Computed values

* a-InGaZnO₄ obtained at a quenching rate of 270 K ps⁻¹, Ga atom (neighbours O at 1.84, 1.86, 2.09 and 2.16 Å; H at 1.66 Å; nearest metal In at 3.03 Å; 1.66 Å from the defect) at an O vacancy holding one H (charge +1; as H on metal; the missing O was bonded to 2 In and 1 Ga; nearest metals Ga at 1.9 Å, In at 2.3 Å, In at 2.6 Å, Zn at 2.8 Å and In at 3.1 Å): HSE06 on r²SCAN geometries (remark: such values missed their lab check; a learned potential made the glass) quadrupole interaction constant C_Q of the ⁷¹Ga nucleus 21.9 MHz, electric-field-gradient (EFG) asymmetry η 0.45
* wurtzite-structure GaN with 41.7% of its cation sites occupied by Er, zero external stress, random alloy modelled by one Ga₂₈Er₂₀N₄₈ SQS: HSE06 on r²SCAN+rVV10 geometries (remark: this method missed its lab check; 4f levels left out) calculated bandgap energy (counting any defect levels) 2.99 eV
* the reaction IrCp(CO)2* + H* → Ir(CO)2* + CpH* on Al/Ir-terminated IrAl(110): rev-vdW-DF2 (remark: a much lower path may exist; DFT didn't follow the whole path) stretched Ir-C bond length in the TS geometry (bond breaking) 2.48 Å, d_TS(C-H), forming bond 1.54 Å, ν_imag of the transition state (magnitude, slab frozen) 814 cm-1, net adsorbate charge at the transition state from Bader analysis -1.01 e, zero-point energy correction to the forward activation energy -0.03 eV
* amorphous SiO₂ film surface with an areal OH density of 4.1/nm², bis(cyclopentadienyl)cobalt adsorbed, in-plane cell area 1.45 nm²: transition-state theory on r²SCAN+rVV10 (remark: not checked against measurements; one patch of a glass that a learned potential made; the slab has a lower form) Arrhenius desorption activation energy of the intact molecule at 250 °C 0.78 eV, log10(A_des / s⁻¹) for molecular desorption at 250 °C 17.0, lg(k_des/s⁻¹), molecular desorption, T = 150 °C 7.7, lg(k_des/s⁻¹), molecular desorption, T = 250 °C 9.5, lg(k_des/s⁻¹), molecular desorption, T = 350 °C 10.7, lg(k_des/s⁻¹), molecular desorption, T = 450 °C 11.6
* clean TiSi₂(001) with the C54 structure, tetrakis(dimethylamido)hafnium adsorbed on a full inhibitor layer of bis(dimethylamino)dimethylsilane (bound by SiMe2(NMe2)2 → SiC4H12N* + C2H6N*; 1.3 per nm²), less one molecule per cell,, in-plane cell area 1.57 nm²: r²SCAN+rVV10 (remark: the slab has a lower form) shortest Hf–Si distance between the molecule and the surface (Hf in the molecule, Si in the surface) 2.83 Å, shortest N–Ti distance between the molecule and the surface (N in the molecule, Ti in the surface) 2.13 Å, z(Hf, precursor) − z(top heavy atom, undisturbed layer) -0.9 Å, net molecular charge in the adsorbed state (Bader partitioning) -0.27 e
* bare Cu(111) slab, reaction [CH3O3S]* + Hf(NMe2)4 → NMe2* + [CH3O3S]Hf(NMe2)3* (Hf(NMe2)4 = tetrakis(dimethylamido)hafnium) at a full inhibitor layer of methanesulfonic acid (bound by MeSO3H → CH3SO3* + ½ H2; 5.4 per nm²), in-plane cell area 1.48 nm²: rev-vdW-DF2//r²SCAN+rVV10 (remark: not checked against measurements; a surface atom is drawn up, over an unknown barrier; includes a rearrangement of the surface; the reference layer relaxed to a lower form) adsorbed-product state energy with respect to the isolated reactants -0.76 eV
* gas-phase ion-pair process e + SnH₃ → SnH₂⁺ + H⁻ + e with the cation as an ion–neutral complex: CCSD(T)//ωB97X-D3(BJ) (remark: not checked against measurements) minimum energy thermochemically required for the reaction at 0 K 9.04 eV
* process CrO₂(OH)₂(g) + e⁻ → CrO(OH)₂(g) + O⁺(g) + 2e⁻: ωB97M-V//ωB97X-D3(BJ) (remark: not checked against measurements; unsure, as CCSD(T) disagrees; the double hybrid and the other functionals disagree) minimum energy thermochemically required for the reaction at 0 K 17.61 eV
* H/Si(001)-(2×1) with ε∥ = +1.5%, neutral P atom on Si's site, in-plane supercell area 2.44 nm²: HSE06-D3(BJ)//r²SCAN+rVV10 (remark: r2SCAN+rVV10 missed its lab check; its electronic state is in doubt) layer-9-to-layer-6 segregation energy, negative values favour segregation -0.02 eV, segregation energy from the ninth atomic layer to the top atomic layer, with that site's H gone to the gas as ½ H2 (negative if favourable) -0.60 eV
* the gas-phase reaction RuO4 + SiH(OSiH3)3 → RuH(O)3(OSi(OSiH3)3), second reactant: a molecular model of a hydride; surface modeled: silica: r²SCAN-D4//ωB97X-D3(BJ) (remark: not checked against measurements) ΔH‡(298 K) relative to separated reactants on the singlet surface 108.5 kJ/mol
* stepped Ir(211) with one Ir atom at a depth of 2.2 Å replaced by Ta: rev-vdW-DF2 height of the tantalum atom over the uppermost atoms of the pristine surface -2.16 Å, Ta offset from the lattice site 0.09 Å, distance from the tantalum atom to its nearest iridium neighbor 2.60 Å, atoms-in-molecules (AIM) charge of tantalum 1.59 e, max. host atom displacement 0.05 Å
* amorphous In2O3, O atom (bonded to 3 In; 3.03 Å from the defect) at interstitial H (charge +1; as a hydroxyl; nearest metals In at 2.7 Å, In at 2.7 Å, In at 2.7 Å, In at 2.8 Å and In at 2.9 Å): DFT-r2SCAN (remark: such values missed their lab check; a learned potential made the glass) oxygen-17 quadrupolar coupling C_Q 4.53 MHz, electric-field-gradient (EFG) asymmetry η 0.12
* a-InGaO (In:Ga = 3:1), Ga atom (bonded to 5 O; 3.88 Å from the defect) at an O vacancy holding one H (charge +1; as H on metal; the missing O was bonded to 1 In and 2 Ga; nearest metals Ga at 1.8 Å, Ga at 2.2 Å, In at 2.3 Å, In at 3.2 Å and Ga at 3.2 Å): LAK on r²SCAN geometries (remark: such values missed their lab check; a learned potential made the glass) quadrupole interaction constant C_Q of the ⁷¹Ga nucleus 5.7 MHz
* the aqueous cleavage of the Si-O bond of Si(CH3)-O at a corner of the cage Si4O6, whose other corners bear H (a cluster model of a low-k organosilicate) by F⁻, 3 further explicit waters, etchant at 1 mol/L, associative path: ωB97M-V/SMD//B3LYP-D4 (remark: this method missed its lab check) electronic complexation energy (reactant complex minus separated reactants) -27.3 kJ/mol, electronic energy of TS1 (Si–F bond formation) relative to the isolated reactants -21.9 kJ/mol, E_elec rel. to isolated reactants (INT, adduct) -46.4 kJ/mol, electronic energy change from the isolated reactants to transition state 2 (Si-O bond dissociation) -39.6 kJ/mol, electronic energy ΔE of the product complex referenced to the free reactants -103.0 kJ/mol
* MoSi2 (I4/mmm), Zn migration by the vacancy mechanism, on Si's site, paired with a vacancy of Si: RPBE on r²SCAN geometries (remark: not checked against measurements; may not be converged with the cell's size) solute–vacancy binding energy (positive = attractive) -0.36 eV
* clean m-HfO₂(001), O atom (bonded to O and Hf of the surface) of reacted O3 (split into O2 (on Hf) and O (on Hf and O)), at a coverage of 0.95/nm²: r²SCAN+rVV10 (remark: the surface is metastable, as it has a lower form; other products may be lower) O–O bond length to the surface 1.32 Å, O(adsorbate)-Hf(surface) bond distance 2.22 Å, height relative to the topmost heavy atom of the surface before adsorption 0.8 Å
* reaction Ru(dmpd)* + O* → Ru(CH3C(CH2)CHC(CH2)CH2)* + OH* on Ru(10-15), dmpd: 2,4-dimethylpentadienyl: optB88-vdW//rev-vdW-DF2 (remark: the same calculation in rev-vdW-DF2 missed its lab check) reaction barrier referenced to the separately adsorbed reactants 1.79 eV
* unmodified silver (111), ordered monolayer of the phosphonic acid C8H19O3P (R-PO(OH)2 → RPO3H* + ½ H2, R = octyl), 3.97 molecules/nm², 2 per cell: optB88-vdW on rev-vdW-DF2 geometries (remark: not checked against measurements; noisy by about 0.05 eV) work function of the surface without the monolayer 4.81 eV
* a-SiCN:H with 39 at.% H (modeled as Si₃₆N₂₂C₂₈H₅₄), reaction Si-H + H2S → Si-SH + H2 of one molecule with one Si-H bond, at one 1.5 Å bond picked as typical, with the attacked Si bonded to 1 H, 1 N and 2 C, and the leaving H to 1 Si, at the transition state: r²SCAN+rVV10 (remark: the glass is a bond-switching model) imaginary frequency ν‡ with the rest of the glass network frozen 737 cm-1, Si–H distance for the scissile bond (attacked to departing atom) 1.71 Å, Si(attacked)–S(molecule) distance 2.89 Å, separation of the migrating hydrogen from the molecule-derived sulfur 1.61 Å, interatomic distance from the departing H to the transferring H 1.00 Å
* metal-to-metal interface of bcc W(110) with an interfacial S dose of 12.3 × 10¹⁴ at/cm², bottom-to-top order, close-packed directions parallel: LAK + Landauer transport (remark: the same calculation in r2SCAN missed its lab check on sharp joins of pure metals; an idealized interface) RA product 39.7 fΩ m², average probability of electron reflection 96.5 %, Landauer G/A 0.02433 ×10¹⁵ S/m²
* substitutional ruthenium on an tungsten site in a-W₂C, site average: RPBE on r²SCAN geometries (remark: not checked against measurements; a learned potential made the glass; sites were chosen for an easy hop of the host's atom) solute–vacancy binding energy for an adjacent W vacancy (positive = attraction) -0.18 eV, migration barrier into a neighboring W vacancy 0.57 eV, activation energy offset from tungsten self-diffusion by vacancy hopping (migration energy difference minus vacancy binding energy) -0.06 eV
* Sn₂Au₂Ba (No. 129), r2SCAN-relaxed structure: r²SCAN + SOC + Boltzmann transport with a constant relaxation time (remark: the same calculation in r2SCAN missed its lab check on Hall coefficients for a constant mean free path; so anisotropic that a polycrystal's value can lie far from the mean) weak-field ordinary Hall coefficient at 295 K with the magnetic field along the a axis 5.10 ×10⁻¹⁰ m³/C, ordinary Hall coefficient R_0 in the low-field limit (T = 295 K, H ∥ c, negative for electrons) -2.54 ×10⁻¹⁰ m³/C, ordinary Hall effect (OHE) coefficient averaged over orientations at 295 K (weak field, negative for electrons) 2.55 ×10⁻¹⁰ m³/C
* dissociative electron capture by gaseous GeCl₂(OH) to form the GeCl₂⁻ anion and neutral OH: ωB97M-V//ωB97X-D3(BJ) (remark: not checked against measurements) minimum energy thermochemically required for the reaction at 0 K 0.71 eV
* gas-phase dissociation SeCl(OMe) → Se(OMe) + Cl: ωB97M-V//ωB97X-D3(BJ) (remark: not checked against measurements) 0 K bond dissociation energy 2.64 eV